Formula & Space group & Case & Method & Volume strain εV [%] \\
\hline
Mo4Ru & I4/mmm & pressure: 3 GPa & DFT (PBE) & -1.142 \\
YCsO2 & P63/mmc & pressure: 3 GPa & DFT (PBEsol) & -3.143 \\
Hf3Nb2C5 & R-3m & at 10 GPa & DFT (r2SCAN) & -3.370 \\
AlGa3As4 & P3m1 & pressure: 1 GPa & DFT (PBE) & -1.502 \\
ScTiN2 & P4/mmm & at 10 GPa & DFT (r2SCAN) & -3.659 \\
Co3MoGeSi3 & R3 & pressure: 6 GPa & DFT (PBEsol) & -2.759 \\
Sn2Ge3Si3 & P3m1 & pressure: 4 GPa & DFT (PBEsol) & -5.114 \\
Mo2Ta2O11 & R-3m & pressure: 4 GPa & PBE+D3(BJ) & -9.851 \\